Calculated properties

orthorhombic Sr<sub>3</sub>Sn<sub>2</sub>O<sub>7</sub>(100)/cubic BeS(110) interface by r²SCAN+rVV10 with HSE06 band edges → valence band offset (Sr<sub>3</sub>Sn<sub>2</sub>O<sub>7</sub> relative to BeS) -0.85 eV, conduction band offset (Sr<sub>3</sub>Sn<sub>2</sub>O<sub>7</sub> relative to BeS) -0.80 eV
monoclinic Nb<sub>2</sub>O<sub>5</sub>(001)/rhombohedral MgCN<sub>2</sub>(01-12) interface by r²SCAN+rVV10 with HSE06 band edges → valence band offset (Nb<sub>2</sub>O<sub>5</sub> relative to MgCN<sub>2</sub>) -1.64 eV, conduction band offset (Nb<sub>2</sub>O<sub>5</sub> relative to MgCN<sub>2</sub>) -2.56 eV
trigonal Si<sub>3</sub>N<sub>4</sub>(10-10)/cubic Ge(110) interface by r²SCAN+rVV10 with HSE06 band edges → valence band offset (Si<sub>3</sub>N<sub>4</sub> relative to Ge) -2.10 eV, conduction band offset (Si<sub>3</sub>N<sub>4</sub> relative to Ge) 3.37 eV
trigonal La<sub>2</sub>O<sub>3</sub>(01-11)/orthorhombic GeSe(100) by r²SCAN+rVV10 → work of separation per unit area 0.65 J/m^2, shortest interfacial contact distance 1.87 angstrom, dipole potential step across the interface -1.33 eV
inverse perovskite Ti<sub>3</sub>InN(111)/trigonal ZrSe<sub>2</sub>(0001) stack by r²SCAN+rVV10 with HSE06 band edges (remark: this method failed a lab check: a barrier's change between two metals on one substrate) → n-type SBH 0.13 eV, p-type SBH 0.71 eV
P-31m BaSb2O6(10-12) on Fm-3m BaO(100) by r²SCAN+rVV10 with HSE06 band edges → valence band offset (BaSb<sub>2</sub>O<sub>6</sub> relative to BaO) -2.10 eV, conduction band offset (BaSb<sub>2</sub>O<sub>6</sub> relative to BaO) -0.46 eV
cubic Ba<sub>3</sub>SnO(111)/hexagonal Co(0001) by r²SCAN+rVV10 → work of separation per unit area 2.20 J/m^2, shortest interfacial contact distance 2.76 angstrom, contact potential difference Φ(Ba<sub>3</sub>SnO) − Φ(Co) -2.52 eV
Cmcm CrB(010) on C2/c Ta2O5(100) by r²SCAN+rVV10 with HSE06 band edges (remark: this method failed a lab check: a barrier's change between two metals on one substrate) → n-type SBH 1.83 eV, p-type SBH 2.85 eV
CsCl-type TiTc(110)/pyrochlore-type La<sub>2</sub>Zr<sub>2</sub>O<sub>7</sub>(110) by r²SCAN+rVV10 → shortest interfacial contact distance 1.98 angstrom, dipole potential step across the interface 1.86 eV
orthorhombic RuAs<sub>2</sub>(010)/cubic AlP(110) by r²SCAN+rVV10 → work of separation per unit area 1.76 J/m^2, shortest interfacial contact distance 2.48 angstrom, dipole potential step across the interface -0.29 eV
CoSi2 on InGaP2(110) by DFT-r2SCAN → interfacial energy per unit area (γ<sub>int</sub>) 1.43 J/m^2
cubic ZrMo<sub>2</sub>(100)/tetragonal MgSiAs<sub>2</sub>(101) stack by r²SCAN+rVV10 with HSE06 band edges (remark: this method failed a lab check: a barrier's change between two metals on one substrate) → n-type SBH 0.63 eV, p-type SBH 1.12 eV
cubic ZrIr<sub>3</sub>(100)/TiO<sub>2</sub>(112) [I4<sub>1</sub>/amd] stack by r²SCAN+rVV10 with HSE06 band edges (remark: this method failed a lab check: a barrier's change between two metals on one substrate) → n-type SBH 0.62 eV, p-type SBH 2.97 eV
a-Sc<sub>0.5</sub>Si<sub>0.5</sub>O<sub>1.07</sub>N<sub>0.46</sub>/4H-SiC interface by r²SCAN with hybrid band edges (remark: a learned potential made the glass; this method failed a lab check: barrier for electrons) → conduction band offset (Sc<sub>0.5</sub>Si<sub>0.5</sub>O<sub>1.07</sub>N<sub>0.46</sub> relative to 4H-SiC) 1.366 eV
AlAs0.4375Sb0.5625/Al0.8125Ga0.1875As0.375Sb0.625 on InP(001) by HSE06 with spin–orbit coupling → conduction band offset (Al<sub>0.8125</sub>Ga<sub>0.1875</sub>As<sub>0.375</sub>Sb<sub>0.625</sub> relative to AlAs<sub>0.4375</sub>Sb<sub>0.5625</sub>) 0.078 eV, valence band offset (AlAs<sub>0.4375</sub>Sb<sub>0.5625</sub> relative to Al<sub>0.8125</sub>Ga<sub>0.1875</sub>As<sub>0.375</sub>Sb<sub>0.625</sub>) -0.145 eV, calculated band gap of AlAs<sub>0.4375</sub>Sb<sub>0.5625</sub> 1.480 eV, calculated band gap of Al<sub>0.8125</sub>Ga<sub>0.1875</sub>As<sub>0.375</sub>Sb<sub>0.625</sub> 1.413 eV
cubic InP(110)/tetragonal CdSnAs<sub>2</sub>(110) interface by r²SCAN+rVV10 (remark: not checked against measurements) → valence band offset (InP relative to CdSnAs<sub>2</sub>) -0.40 eV, conduction band offset (InP relative to CdSnAs<sub>2</sub>) 0.65 eV
trigonal Ti<sub>2</sub>O(01-11)/trigonal SrMg<sub>2</sub>N<sub>2</sub>(10-11) stack by r²SCAN+rVV10 with HSE06 band edges (remark: this method failed a lab check: a barrier's change between two metals on one substrate) → n-type SBH 1.45 eV, p-type SBH 1.50 eV
tetragonal Mo<sub>2</sub>N(101)/rutile-type IrO<sub>2</sub>(100) by r²SCAN+rVV10 → work of separation per unit area 5.51 J/m^2, shortest interfacial contact distance 2.02 angstrom, contact potential difference Φ(Mo<sub>2</sub>N) − Φ(IrO<sub>2</sub>) -2.59 eV
cubic AlAs(100)/tetragonal ZnSnAs<sub>2</sub>(100) interface, lattice match 3 by DFT-HSE06 (remark: not checked against measurements) → valence band offset (AlAs relative to ZnSnAs<sub>2</sub>) -0.71 eV, conduction band offset (AlAs relative to ZnSnAs<sub>2</sub>) 0.61 eV
tetragonal WSi<sub>2</sub>(101)/trigonal BaMg<sub>2</sub>Sb<sub>2</sub>(0001) by r²SCAN+rVV10 → shortest interfacial contact distance 2.79 angstrom, dipole potential step across the interface 1.84 eV
Ru(0001)–SrO-terminated SrTiO<sub>3</sub>(001) (cubic perovskite structure) interface by r²SCAN+rVV10 with HSE06 band edges (remark: the interface didn't stay intact) → n-type SBH 1.31 eV
tetragonal TaO<sub>2</sub>(100)/columbite-type MgNb<sub>2</sub>O<sub>6</sub>(100) by r²SCAN+rVV10 (remark: this method failed a lab check: work of separation) → work of separation per unit area 1.06 J/m^2
cubic InP(110)/cubic CdSe(110) by r²SCAN+rVV10 → work of separation per unit area 1.25 J/m^2, shortest interfacial contact distance 2.53 angstrom, dipole potential step across the interface -0.12 eV
amorphous Ti0.7Hf0.3O2 on InP by dielectric-dependent PBE0 (remark: a learned potential made the glass; this method failed its lab check) → calculated forbidden gap width of the dielectric 4.917 eV
ZrVSi on c-BN(110) by r²SCAN with HSE06 band edges (remark: this method failed its lab check) → n-type SBH 2.59 eV, p-type SBH 3.19 eV
LaNi deposited on a-Al<sub>2</sub>O<sub>3</sub> by r²SCAN with HSE06 band edges (remark: a learned potential made the glass; doubtful) → p-type SBH 5.017 eV
MgPd contact on H-terminated diamond(111) by DFT-r2SCAN → interfacial energy per unit area (γ<sub>int</sub>) 0.18 J/m^2
body-centered cubic K(111)/hexagonal TlInS<sub>2</sub>(0001) by r²SCAN+rVV10 → shortest interfacial contact distance 2.96 angstrom, dipole potential step across the interface -0.90 eV
vertical phosphorene/HfS<sub>3</sub> heterostructure of monolayers by r²SCAN+rVV10 → interlayer binding energy 17.40 meV/Å², interface spacing 3.455 angstrom, interlayer dipole step 0.096 eV
PdGe contact on AlGaN<sub>2</sub>(0001) by r²SCAN with HSE06 band edges (remark: this method failed its lab check) → n-type SBH 2.01 eV, p-type SBH 2.18 eV
rhombohedral GeTe(11-20)/cubic Y<sub>2</sub>O<sub>3</sub>(110) by r²SCAN+rVV10 → work of separation per unit area 0.79 J/m^2, shortest interfacial contact distance 1.84 angstrom, dipole potential step across the interface 1.96 eV
tetragonal ZnSnAs<sub>2</sub>(110)/tetragonal CuInSe<sub>2</sub>(110) interface by r²SCAN+rVV10 with HSE06 band edges (remark: not checked against measurements) → valence band offset (ZnSnAs<sub>2</sub> relative to CuInSe<sub>2</sub>) 0.37 eV, conduction band offset (ZnSnAs<sub>2</sub> relative to CuInSe<sub>2</sub>) 0.27 eV